Simulation summary

We ran vdW-DF3-opt2 on TiNb$_{2}$ [I4/mmm] and found that its mean atomic volume is 17.3 Å^3/atom.
We ran r²SCAN on MoNi$_{3}$ [P6$_{3}$/mmc] (remark: without LO-TO splitting) and found that its ω$_{max}$(Γ) is 271 1/cm.
We ran PBEsol on Ca2Zr2PbGeO10 [P1] and found that its mean atomic volume is 13.5 Å^3/atom.
When FeNi$_{2}$S$_{4}$ [C2/m] is calculated with HSE06 (remark: doubtful), the theoretical energy gap is 0.00 eV.
We ran r²SCAN on Rh$_{2}$ZnGe [P4/mmm] and found that its ρ$_{ph}$(300 K) in the ab plane is 16.42 μΩ cm, its c-axis electron-phonon resistivity at 300 K is 22.60 μΩ cm, its EPC constant λ is 0.350 and its electron mean free path at 300 K is 10.27 nm.
We ran PBEsol on Ti$_{3}$Ag$_{4}$ [I4/mmm] and found that its mean atomic volume is 16.4 Å^3/atom.
We ran r2SCAN+D3(BJ) on Cu$_{2}$GaAlSe$_{4}$ [I$\bar{4}$] and found that its mean atomic volume is 21.4 Å^3/atom.
We ran PBEsol+DMFT on Ti$_{4}$PdPt$_{3}$Ge$_{4}$ [P$\bar{4}$3m] and found that its largest lasting magnetic moment of any d shell in the paramagnetic regime is 0.055 Bohr magnetons and its highest instantaneous on-site magnetic moment of the d electrons is 1.581 Bohr magnetons.